Calculated properties

KTl2YBr6 (space group R3, rhombohedral) by r2SCAN shifted to the HSE06 gap+SOC => direct absorption edge (α = 1 μm⁻¹) 4.52 eV, computed offset of the absorption onset above the band gap 0.05 eV, direct absorption edge (α = 10 μm⁻¹) 4.59 eV, α_direct at λ = 589 nm 0.00 per μm, photovoltaic efficiency limit of a 0.5 μm film from direct optical transitions 0.0 %
RbCaBiBr6 (space group P312) by r2SCAN+rVV10 shifted to the HSE06 gap => direct absorption edge (α = 1 μm⁻¹) 4.35 eV, computed offset of the absorption onset above the band gap 0.00 eV, direct absorption edge (α = 10 μm⁻¹) 4.51 eV, α_direct at λ = 589 nm 0.00 per μm, photovoltaic efficiency limit of a 0.5 μm film from direct optical transitions 0.0 %
Li4I3Br (space group Pmn21, orthorhombic) by r2SCAN shifted to the HSE06 gap+SOC => direct absorption edge (α = 1 μm⁻¹) 5.24 eV, computed offset of the absorption onset above the band gap 0.03 eV, direct absorption edge (α = 10 μm⁻¹) 6.15 eV, α_direct at λ = 589 nm 0.00 per μm, photovoltaic efficiency limit of a 0.5 μm film from direct optical transitions 0.0 %
LaHBrF (space group R-3m) by r2SCAN+rVV10 shifted to the HSE06 gap => direct absorption edge (α = 1 μm⁻¹) 5.66 eV, computed offset of the absorption onset above the band gap 0.46 eV, direct absorption edge (α = 10 μm⁻¹) 5.74 eV, α_direct at λ = 589 nm 0.00 per μm, photovoltaic efficiency limit of a 0.5 μm film from direct optical transitions 0.0 %
Li3MnV(PO4)2F2 (space group P-1, triclinic) by r2SCAN+U shifted to the HSE06 gap => direct absorption edge (α = 1 μm⁻¹) 2.75 eV, computed offset of the absorption onset above the band gap 0.00 eV, direct absorption edge (α = 10 μm⁻¹) 3.02 eV, α_direct at λ = 589 nm 0.00 per μm, photovoltaic efficiency limit of a 0.5 μm film from direct optical transitions 6.4 %
SiO2 (space group P6522, hexagonal) by r2SCAN shifted to the HSE06 gap => direct absorption edge (α = 1 μm⁻¹) 9.05 eV, computed offset of the absorption onset above the band gap 1.66 eV, direct absorption edge (α = 10 μm⁻¹) 9.51 eV, α_direct at λ = 589 nm 0.00 per μm, photovoltaic efficiency limit of a 0.5 μm film from direct optical transitions 0.0 %
LiTlMnBr4 (space group I-4, tetragonal) by r2SCAN+U+rVV10 shifted to the HSE06 gap => direct absorption edge (α = 1 μm⁻¹) 4.48 eV, computed offset of the absorption onset above the band gap 0.18 eV, direct absorption edge (α = 10 μm⁻¹) 4.83 eV, α_direct at λ = 589 nm 0.00 per μm, photovoltaic efficiency limit of a 0.5 μm film from direct optical transitions 0.0 %
Li2TlTmCl6 (space group R-3) by r2SCAN+rVV10 shifted to the HSE06 gap (remark: 4f levels left out) => direct absorption edge (α = 1 μm⁻¹) 5.87 eV, computed offset of the absorption onset above the band gap 0.28 eV, direct absorption edge (α = 10 μm⁻¹) 6.00 eV, α_direct at λ = 589 nm 0.00 per μm, photovoltaic efficiency limit of a 0.5 μm film from direct optical transitions 0.0 %
Sr3LaV3O12 (space group Cm, monoclinic) by r2SCAN shifted to the HSE06 gap => direct absorption edge (α = 1 μm⁻¹) 5.16 eV, computed offset of the absorption onset above the band gap 0.17 eV, direct absorption edge (α = 10 μm⁻¹) 5.38 eV, α_direct at λ = 589 nm 0.00 per μm, photovoltaic efficiency limit of a 0.5 μm film from direct optical transitions 0.0 %
Rb4Pm3TmS8 (space group R-3m, rhombohedral) by r2SCAN+rVV10 shifted to the HSE06 gap (remark: 4f levels left out) => direct absorption edge (α = 1 μm⁻¹) 3.60 eV, computed offset of the absorption onset above the band gap 0.49 eV, direct absorption edge (α = 10 μm⁻¹) 3.76 eV, α_direct at λ = 589 nm 0.00 per μm, photovoltaic efficiency limit of a 0.5 μm film from direct optical transitions 0.9 %
Cu5Mn2O10 (space group P-1, triclinic) by r2SCAN+U shifted to the HSE06 gap => direct absorption edge (α = 1 μm⁻¹) 2.80 eV, computed offset of the absorption onset above the band gap 0.01 eV, direct absorption edge (α = 10 μm⁻¹) 2.90 eV, α_direct at λ = 589 nm 0.00 per μm, photovoltaic efficiency limit of a 0.5 μm film from direct optical transitions 6.9 %
Bi2CoFeO6 (space group P4mm, tetragonal) by r2SCAN+U shifted to the HSE06 gap => direct absorption edge (α = 1 μm⁻¹) 3.17 eV, computed offset of the absorption onset above the band gap 0.53 eV, direct absorption edge (α = 10 μm⁻¹) 3.29 eV, α_direct at λ = 589 nm 0.00 per μm, photovoltaic efficiency limit of a 0.5 μm film from direct optical transitions 2.5 %
C16H26FeSe2Si2 (space group P-1) by r2SCAN+rVV10 shifted to the HSE06 gap => direct absorption edge (α = 1 μm⁻¹) 5.59 eV, computed offset of the absorption onset above the band gap 0.68 eV, direct absorption edge (α = 10 μm⁻¹) 6.24 eV, α_direct at λ = 589 nm 0.00 per μm, photovoltaic efficiency limit of a 0.5 μm film from direct optical transitions 0.0 %
Ca2TeI2 (space group P-3m1, trigonal) by r2SCAN+rVV10 shifted to the HSE06 gap => direct absorption edge (α = 1 μm⁻¹) 4.12 eV, computed offset of the absorption onset above the band gap 0.78 eV, direct absorption edge (α = 10 μm⁻¹) 4.20 eV, α_direct at λ = 589 nm 0.00 per μm, photovoltaic efficiency limit of a 0.5 μm film from direct optical transitions 0.0 %
Rb3BaMg2F9 (space group P-3m1, trigonal) by r2SCAN shifted to the HSE06 gap => direct absorption edge (α = 1 μm⁻¹) 8.48 eV, computed offset of the absorption onset above the band gap 0.24 eV, direct absorption edge (α = 10 μm⁻¹) 9.68 eV, α_direct at λ = 589 nm 0.00 per μm, photovoltaic efficiency limit of a 0.5 μm film from direct optical transitions 0.0 %
BaCaMgBr6 (space group P-31c) by r2SCAN+rVV10 shifted to the HSE06 gap => direct absorption edge (α = 1 μm⁻¹) 5.84 eV, computed offset of the absorption onset above the band gap 0.12 eV, direct absorption edge (α = 10 μm⁻¹) 6.27 eV, α_direct at λ = 589 nm 0.00 per μm, photovoltaic efficiency limit of a 0.5 μm film from direct optical transitions 0.0 %